We ran DFT-LDA on AlNb4SiC2 in Pm (at p = 20 GPa) and found that its calculated energy gap is 0.00 eV.